DFT results

Compound, Symmetry, System, Theory, Result
Tl2PdBr4, P4/mmm, "Tl(Pd)[0] defect, 28-atom simulation cell", HSE06 hybrid DFT, theoretical energy separation between the highest filled and lowest empty states 0.766 eV; total spin moment per cell 1 μ_B; highest spin moment of any atom 0.246 μ_B
In6P4AsSb, P3m1, -, AM05, theoretical energy separation between the highest filled and lowest empty states 0.000 eV